Q: What does HSE06 + spin-orbit coupling give for electrons in BaV2O6 [C222]?
A: The absolute Seebeck coefficient S(T = 300 K) at doping level N = 1e+18 cm⁻³ is -671 μV K⁻¹, the absolute Seebeck coefficient S(T = 300 K) at doping level N = 1e+19 cm⁻³ is -474 μV K⁻¹, the absolute Seebeck coefficient S(T = 300 K) at doping level N = 1e+20 cm⁻³ is -282 μV K⁻¹ and the absolute Seebeck coefficient S(T = 300 K) at doping level N = 1e+21 cm⁻³ is -119 μV K⁻¹.

Q: What does HSE06 + spin-orbit coupling give for mobile electrons in AgBaSF [P4/nmm, no. 129]?
A: The absolute Seebeck coefficient S(T = 300 K) at doping level N = 1e+18 cm⁻³ is -377 μV K⁻¹, the absolute Seebeck coefficient S(T = 300 K) at doping level N = 1e+19 cm⁻³ is -189 μV K⁻¹ and the absolute Seebeck coefficient S(T = 300 K) at doping level N = 1e+20 cm⁻³ is -58 μV K⁻¹.

Q: What does r²SCAN + spin-orbit coupling give for hole-type charge carriers in BeNa2B2O5 [C2/c, no. 15] (remark: The holes are so heavy that they may hop rather than move in bands, which the calculation assumes)?
A: The absolute Seebeck coefficient S(T = 300 K) at doping level N = 1e+18 cm⁻³ is 785 μV K⁻¹, the absolute Seebeck coefficient S(T = 300 K) at doping level N = 1e+19 cm⁻³ is 587 μV K⁻¹, the absolute Seebeck coefficient S(T = 300 K) at doping level N = 1e+20 cm⁻³ is 389 μV K⁻¹ and the absolute Seebeck coefficient S(T = 300 K) at doping level N = 1e+21 cm⁻³ is 196 μV K⁻¹.

Task: estimate the HSE06 + spin-orbit coupling result for holes in Ba2Ca2P2Se [I4/mmm].
Answer: absolute Seebeck coefficient S(T = 300 K) at doping level N = 1e+18 cm⁻³ 543 μV K⁻¹, absolute Seebeck coefficient S(T = 300 K) at doping level N = 1e+19 cm⁻³ 344 μV K⁻¹, absolute Seebeck coefficient S(T = 300 K) at doping level N = 1e+20 cm⁻³ 148 μV K⁻¹ and absolute Seebeck coefficient S(T = 300 K) at doping level N = 1e+21 cm⁻³ 38 μV K⁻¹

Q: What does r²SCAN + spin-orbit coupling give for electrons in SbPO4 [P21/m]?
A: The absolute Seebeck coefficient S(T = 300 K) at doping level N = 1e+18 cm⁻³ is -662 μV K⁻¹, the absolute Seebeck coefficient S(T = 300 K) at doping level N = 1e+19 cm⁻³ is -464 μV K⁻¹, the absolute Seebeck coefficient S(T = 300 K) at doping level N = 1e+20 cm⁻³ is -272 μV K⁻¹ and the absolute Seebeck coefficient S(T = 300 K) at doping level N = 1e+21 cm⁻³ is -120 μV K⁻¹.

Task: estimate the HSE06 + spin-orbit coupling result for hole-type charge carriers in Bi2SeS2 [R-3m, no. 166].
Answer: absolute Seebeck coefficient S(T = 300 K) at doping level N = 1e+18 cm⁻³ 572 μV K⁻¹, absolute Seebeck coefficient S(T = 300 K) at doping level N = 1e+19 cm⁻³ 383 μV K⁻¹, absolute Seebeck coefficient S(T = 300 K) at doping level N = 1e+20 cm⁻³ 222 μV K⁻¹ and absolute Seebeck coefficient S(T = 300 K) at doping level N = 1e+21 cm⁻³ 75 μV K⁻¹

Task: estimate the r²SCAN + spin-orbit coupling result for electrons in ZnAlPS [R3m].
Answer: absolute Seebeck coefficient S(T = 300 K) at doping level N = 1e+18 cm⁻³ -482 μV K⁻¹, absolute Seebeck coefficient S(T = 300 K) at doping level N = 1e+19 cm⁻³ -287 μV K⁻¹, absolute Seebeck coefficient S(T = 300 K) at doping level N = 1e+20 cm⁻³ -118 μV K⁻¹ and absolute Seebeck coefficient S(T = 300 K) at doping level N = 1e+21 cm⁻³ -33 μV K⁻¹

Q: What does r²SCAN + spin-orbit coupling give for electrons in ScO2 [C2/m]?
A: The absolute Seebeck coefficient S(T = 300 K) at doping level N = 1e+18 cm⁻³ is -692 μV K⁻¹, the absolute Seebeck coefficient S(T = 300 K) at doping level N = 1e+19 cm⁻³ is -494 μV K⁻¹, the absolute Seebeck coefficient S(T = 300 K) at doping level N = 1e+20 cm⁻³ is -297 μV K⁻¹ and the absolute Seebeck coefficient S(T = 300 K) at doping level N = 1e+21 cm⁻³ is -114 μV K⁻¹.